With TM, we obtain for tetragonal Hf<sub>4</sub>FePt [P4/mcc] a near-Fermi-level density of states (DOS, window half-width ≈ 0.4 eV) of 1.031 states/eV per atom. With GGA-PBEsol, we obtain for V4W3Mn [P4/mmm] an elastic stiffness coefficient c<sub>33</sub> of 441.6 GPa, an elastic stiffness coefficient c<sub>44</sub> of 72.85 GPa, a ν<sub>H</sub> of 0.343, a longitudinal sound speed in the polycrystalline material of 5.561 km/s, a shear sound speed (polycrystalline) of 2.718 km/s and a Debye temperature derived from elastic moduli of 381.3 K. Calculations on a substitutional Zr impurity at the Nb site in hexagonal Nb<sub>2</sub>Cu<sub>3</sub>Al [P6<sub>3</sub>/mmc] (substituted fraction x = 1/12) with r²SCAN+rVV10 yield a near-Fermi-level density of states (DOS, window half-width ≈ 0.4 eV) of 0.739 states/eV per atom, a spin polarization near the Fermi level of -38.59 %, a total spin magnetic moment of the cell of 11.19 μB and a largest local magnetic moment (spin contribution) of 0.825 μB. Calculations on a neutral In antisite on the Au site in hexagonal SrAu<sub>2</sub>In [P6<sub>3</sub>/mmc] (32-site supercell, all Δμ = 0 relative to the elemental phases) with r²SCAN+SOC (remark: doubtful: it includes the strain energy of another functional's geometry) yield a defect formation enthalpy ΔH<sub>f</sub> of 0.38 eV. With r²SCAN, we obtain for the (110) orthorhombic Ba<sub>5</sub>Ca surface [Amm2] (slab thickness = 9.1 Å) (remark: doubtful: the cells may differ in a second way, such as a distortion that only some of them made, so their differences needn't come from the stated change) a surface energy of 0.35 J/m2. With r²SCAN+rVV10, we obtain for As substituting for S in BaCoSO [P21/m] (1 in 8) a calculated energy gap between occupied and unoccupied states of 0.315 eV. With GGA-PBEsol, we obtain for monoclinic GaAl<sub>4</sub>P<sub>2</sub>Sb<sub>2</sub>As [C2] an effective mass of electrons of 0.19 mₑ. With vdW-DF2, we obtain for orthorhombic In<sub>3</sub>GaSe<sub>3</sub>S [Pmc2<sub>1</sub>] a calculated E<sub>g</sub> (direct) of 0.521 eV.